With PBEsol on HSE06 geometries, we obtain for a substitutional Sn impurity at the Ga site complexed with a vacancy on the Ga sublattice in InGaZnO4 [P2/m, #10] (Ga and Zn ordered in rows, charge -1, spin 1/2, about C1 symmetry, nucleus: In with 6 O at 2.09 to 2.25 Å, 4.81 Å from the atom with the most spin) (remark: this charge is never the stable one; the isotropic part lacks core polarization) an isotropic ¹¹⁵In hyperfine coupling a of -27.4 MHz and an axial ¹¹⁵In hyperfine coupling b (A∥ = a + 2b) of 0.78 MHz.
Calculations on an interstitial H2 molecule in amorphous In-Ga-Zn oxide (In:Ga:Zn = 2:1:3) (Fermi level at the conduction band minimum, against H2 gas) with DD-PBE0 (remark: a learned potential made the glass; not checked against measurements) yield a standard deviation over sites beside voids of the formation energy (charge 0, where H2 stays whole) of 0.16 eV.
With transition-state theory on rev-vdW-DF2//r2SCAN+rVV10, we obtain for the reaction MoCl5 → MoCl4* + Cl* at a full inhibitor layer of (dimethylamino)trimethylsilane (bound by SiMe3(NMe2) + H* → SiC3H9* + C2H7N; 2.5 per nm²) on model ruthenium native oxide, disordered RuO2 on Ru(0001), OH density 3.8 per nm² (1.57 nm² periodic slab, gas held at 10 Pa) (remark: not checked against measurements; its electronic state is in doubt; one patch of a glass that a learned potential made; the top may be a constrained point on the way into the layer; with estimated vibrations) a Arrhenius activation energy of the reaction from the adsorbed state (400 °C) of 1.11 eV, a log10 of the rate constant of the reaction from the adsorbed state in s⁻¹ (400 °C) of 2.7, a log10 of the reverse rate constant in s⁻¹ (400 °C) of 7.6 and a log10 of the forward rate per site in s⁻¹, ignoring the reverse reaction (400 °C) of -6.6.
With PBEsol, we obtain for the Σ29 (520)[001] symmetric tilt grain boundary in diamond-cubic Si (remark: not checked against measurements) a work of separation of 2.56 J/m².
With ωB97M-V//ωB97X-D3(BJ), we obtain for the gas-phase ion-pair formation e⁻ + MnI → Mn⁺ + I⁻ + e⁻ (remark: not checked against measurements) a thermochemical threshold energy at 0 K of 6.60 eV.
With r2SCAN-D4//ωB97X-D3(BJ), we obtain for the dissociation of gaseous Rh(NH2)3 into Rh(NH2)2 and NH2 (remark: not checked against measurements) a bond dissociation energy at 0 K of 3.05 eV.
Calculations on an O atom (bonded to 3 In and 1 Ga; 3.73 Å from the defect) at an O vacancy holding one H (charge -1; as H on metal; the missing O was bonded to 2 In and 2 Zn; nearest metals Ga at 1.6 Å, In at 1.6 Å, Zn at 2.1 Å, Ga at 3.2 Å and Zn at 3.4 Å) in amorphous multicomponent oxide with In, Ga and Zn cations in a mole ratio of 3:1:1 with LAK on r2SCAN geometries (remark: such values missed their lab check; a learned potential made the glass; it may ionize in a larger cell; metals trap two of the electrons, and in HSE06 such forms are almost never as stable as charge +1) yield a quadrupole coupling C_Q of ¹⁷O of 3.15 MHz.
Calculations on the gas-phase ion-pair formation e⁻ + n-C3F7OCH3 → CH3OCF2CFCF3⁺ (rearranged) + F⁻ + e⁻ (parent molecule: heptafluoropropyl methyl ether) with ωB97M-V//ωB97X-D3(BJ) (remark: not checked against measurements) yield a thermochemical threshold energy at 0 K of 9.21 eV.
Calculations on a vacancy on the O sublattice complexed with H in an interstitial position in baddeleyite (ZrO2) (charge state -1, at the O site coordinated by 4 Zr at 2.15–2.27 Å) with r2SCAN (remark: such values missed their lab check) yield an initial-state O 1s binding-energy shift from the perfect crystal (one atom 2.4 Å from the defect's centre, the lower in value of 2 sorts there) of -0.34 eV, an initial-state O 1s binding-energy shift from the perfect crystal (one atom 2.4 Å from the defect's centre, the higher in value of 2 sorts there) of -0.15 eV, an initial-state O 1s binding-energy shift from the perfect crystal (one atom 2.7 Å from the defect's centre) of -0.12 eV, an initial-state O 1s binding-energy shift from the perfect crystal (one atom 2.8 Å from the defect's centre) of -0.18 eV, an initial-state O 1s binding-energy shift from the perfect crystal (one atom 2.9 Å from the defect's centre) of -0.13 eV and an initial-state O 1s binding-energy shift from the perfect crystal (one atom 3.0 Å from the defect's centre) of -0.01 eV.
With LAK on r2SCAN geometries, we obtain for an H atom (of a hydroxyl; nearest O at 0.973 and 1.95 Å; its O has Zn at 1.93 Å (which has 4 O), Zn at 2.00 Å (4 O)) at interstitial H (charge -1; as a hydroxyl; nearest metals Zn at 2.5 Å, Zn at 2.7 Å, Zn at 2.8 Å, Ga at 2.9 Å and Ga at 3.0 Å) in amorphous oxide of Ga and Zn in the atomic ratio 1:2 (remark: such values missed their lab check, which had only other elements; a learned potential made the glass; it may ionize in a larger cell; metals trap two of the electrons, and in HSE06 such forms are almost never as stable as charge +1) a quadrupole coupling C_Q of ²H of 0.267 MHz and a field-gradient asymmetry η of 0.08.
With r2SCAN+rVV10, we obtain for tricarbonyl(2,3-dimethylbutadiene)ruthenium adsorbed on a full inhibitor layer of aniline (bound by aniline → C6H6N* + ½ H2; 4.5 per nm²), less one molecule per cell, on clean TiN(100) (simulation cell cross-section 1.78 nm²) a shortest distance from the molecule's O to the surface's Ti of 2.29 Å, a height of the precursor's Ru above the undisturbed layer's top heavy atom of -0.7 Å and a net Bader charge of the adsorbed molecule of -0.09 e.
With binary-encounter-Bethe (BEB) theory on Hartree-Fock orbitals with an ωB97M-V threshold, we obtain for gaseous Ir(OH)2 (name: dihydroxoiridium) (remark: not checked against measurements; Hartree-Fock's electronic state may differ from DFT's; a ground state's spin is unsure; spin-contaminated) a peak total electron-impact ionization cross section of 8.90 Å² and an electron energy at the peak of the ionization cross section of 86 eV.
Calculations on the Si–Si bond-breaking reaction between HF2⁻ and SiH2(OH)-Si(SiH3)(GeH3)2, a cluster model for SiGe, in water (3 additional explicit H₂O, etchant at 1 mol L⁻¹, associative reaction path) with ωB97M-V/SMD//B3LYP-D4 (remark: this method missed its lab check) yield a Gibbs energy of the product complex relative to the separated reactants (25 °C) of -96.8 kJ/mol.
Calculations on a substitutional As impurity at the P site in zinc-blende InP [F-43m, #216] (charge q = 0, n_def = 1×10²⁰ cm⁻³) with r2SCAN + T-matrix and Boltzmann transport (remark: this method missed its lab check) yield a lattice thermal conductivity at 300 K (with only the defect's mass change) of 48.2 W/(m K) and a lattice thermal conductivity at 300 K (with only the defect's force-constant change) of 60.0 W/(m K).
Calculations on the reaction Si-CH3 + HF → Si-F + CH4 of one molecule with one Si-CH3 bond in organosilicate glass (SiCOH) with one methyl group to three Si (modelled as Si30C10O55H30) (at one 1.84 Å bond picked for a low transition state, with the attacked Si bonded to 3 O and 1 C, and the leaving C to 3 H and 1 Si at angles of 110°, 111° and 112° to the bond) with rev-vdW-DF2 on r2SCAN+rVV10 geometries (remark: not checked against measurements; the glass is a bond-switching model) yield an energy of the molecule beside the bond before it reacts (relative to the free gas and the empty glass) of -0.36 eV.
Calculations on a surface Hf atom (bonded to 6 O, and to Cl of the adsorbate; 1.6 Å below the adsorbate-free surface's top heavy atom; one of 2 alike) beside the adsorbed product of the step O-H* + Si(nPr)Cl3 → O-Si(nPr)Cl2* + HCl on OH-terminated m-HfO2(-111) (terminal OH: 2.3 nm⁻², bridging OH: 2.3 nm⁻²) (adsorption density 0.76 nm⁻²) with r2SCAN+rVV10 (remark: the product may have lower forms) yield a shortest bond length Hf-O of 2.00 Å, a longest bond length Hf-O of 2.30 Å and a bond length Hf-Cl (to the adsorbate) of 2.61 Å.
Calculations on interstitial hydrogen in amorphous indium zinc oxide (In:Zn = 2:1) (number of atoms: 168, sample index: 6) with HISS (remark: a learned potential made the glass; not checked against measurements) yield a transition level below conduction band (+1/-1, between each charge's most stable site, counting only the hydride at -1) of -0.92 eV and a transition level below conduction band (+1/-1, between each charge's most stable site) of -0.61 eV.
Calculations on gaseous Pt(O2CH)2⁺ (doublet, cation of: bis(formato)platinum) with ωB97X-D3(BJ) yield a Pt-O distance (center to ligand) of 1.992 Å, a smallest O-Pt-O angle of 65 degrees and a largest O-Pt-O angle of 180 degrees.
With PBEsol, we obtain for wurtzite GaN with 33.3% Ca and 16.7% Ta on the cation sublattice (no applied stress, one SQS realization with cell contents Ga24Ca16Ta8N48) (remark: not checked against measurements) a lattice constant a of 3.461 Å and a lattice constant c of 5.329 Å.
Calculations on hydrolytic Si–N scission by liquid H2O in a Si(NHSiH3)2(NH2)-NH2 cluster representing silicon nitride (in neat water with 3 additional explicit waters, associative route) with DLPNO-CCSD(T)/CBS//B3LYP-D4 plus ωB97M-V/SMD solvation (remark: this method missed its lab check; the change with temperature is unreliable; ωB97M-V's Si-N barriers are far below those from measured etch rates) yield a log10 of the Eyring rate per bond in s⁻¹ (80 °C, in pure water) of -2.1 and a log10 of the Eyring rate per bond in s⁻¹ (160 °C, in pure water) of -0.9.
Calculations on BCl3 adsorbate on a hydroxylated α-Al2O3(0001) surface with a bridging OH coverage of 15.3 per nm² (molecular adsorption, coverage 0.73 nm⁻²) with r2SCAN+rVV10 (remark: a bond of the surface opens) yield a shortest bond from adsorbate B to surface O of 1.47 Å, a shortest hydrogen bond (O-H···Cl, from the surface's H to the acceptor) of 2.11 Å and a largest change in B-Cl bond length on adsorption of 0.149 Å.
Calculations on the reaction C2H5* → CH3CH* + H* on Si-terminated ZrSi2(021) (axes c < a < b) with optB88-vdW//rev-vdW-DF2 (remark: not checked against measurements) yield a reaction energy (each species adsorbed separately) of 0.34 eV.
Calculations on 4H-SiC (space group P6₃mc) in which Sn replaces 2.08% of the Si atoms (1.0×10²¹ cm⁻³) (periodic neutral impurity centers of 3m symmetry, hexagonal site with a first shell of 4 C, pristine r2SCAN lattice vectors, non-SOC calculation) with r2SCAN (remark: not checked against measurements; another form is close in energy, and other methods may prefer it) yield a shift of the valence band edge on doping (aligned at the host's cores) of 0.002 eV, a spectral weight kept by the valence band edge of 97 %, a share of the valence band edge on Sn of 1.5 %, a shift of the conduction band edge on doping (aligned at the host's cores) of 0.014 eV, a spectral weight kept by the conduction band edge of 98 % and a share of the conduction band edge on Sn of 1.9 %.
With r2SCAN+rVV10 on rescaled r2SCAN geometries, we obtain for F trapped at a vacancy of Si in RuSi [Pm-3m, #221] (fluorine with 8 Ru and 6 Si in its coordination shell) (remark: not checked against measurements) a binding energy of interstitial F to the vacancy (positive if they attract, without zero-point energy) of 2.89 eV and a binding energy of interstitial F to the vacancy (positive if they attract, with zero-point energy from r2SCAN) of 2.93 eV.
Calculations on a free-standing 0.63 nm thick (001) film of IrSi [Pnma] (8 atomic layers, both faces Si-terminated and cut 0.89 Å above the next Ir layer) with PBEsol + non-self-consistent spin-orbit coupling on rescaled r2SCAN geometries yield a density of states at the Fermi level of 0.413 states/(eV atom).
Calculations on an isolated system of one neutral phosphorus atom and one neutral lutetium atom (collision treated classically, repulsive wall only, lowest state found, as a function of relative translational energy) with scalar-relativistic ωB97M-V (remark: not checked against measurements) yield a momentum-transfer cross section (at 100 eV) of 3.95 Å², a momentum-transfer cross section (at 300 eV) of 2.43 Å², a momentum-transfer cross section (at 1000 eV) of 1.26 Å² and a momentum-transfer cross section (at 3000 eV) of 0.645 Å².
With PBE0-D3(BJ)//ωB97X-D3(BJ), we obtain for the gas-phase dissociative ionization e⁻ + GeH2(NMe2) → GeH2⁺ (as loosely held pieces) + NMe2 + 2 e⁻ (remark: not checked against measurements) a thermochemical threshold energy at 0 K of 10.93 eV.
With PBE0-D3(BJ), we obtain for the gas-phase reaction TiF(OMe)3 → Ti(OMe)3 + F a bond dissociation enthalpy at 298 K of 553.3 kJ/mol and a reaction entropy at 298 K and 1 bar of 176 J/(mol K).
With r2SCAN+rVV10, we obtain for Nb(NMe2)5 adsorbed on α-cristobalite SiO2(101) with 4.9 single silanols per nm² (coverage 0.61 per nm², intact) (remark: this method missed its lab check) an adsorption energy (negative if bound) of -0.94 eV.
Calculations on gaseous PtF (name: platinum monofluoride) with CCSD(T)//ωB97X-D3(BJ) (remark: not checked against measurements; includes a large, rough spin-orbit shift) yield a vertical ionization energy of 9.98 eV and an anion vertical detachment energy of 2.44 eV.
With r2SCAN + a Boltzmann size-effect model, we obtain for CaNiN [P42/mmc, #131] ((110) surface orientation, in-plane transport direction orthogonal to [1-10], no grain boundaries, purely diffuse surface scattering) (remark: not checked against measurements; its bulk resistivity comes from a calculation that missed its lab check) a square-wire resistivity at 295 K (5 nm wide) of 1350 μΩ cm, a square-wire resistivity at 295 K (10 nm wide) of 721 μΩ cm and a square-wire resistivity at 295 K (20 nm wide) of 405 μΩ cm.
Calculations on the gas-phase dissociation Ru(iPrCp)⁻ → Ru⁻ + iPrCp with ωB97M-V//ωB97X-D3(BJ) (remark: not checked against measurements; a ground state's spin is unsure; an atom's spin-orbit lowering may be too small) yield a dissociation energy at 0 K of 2.75 eV.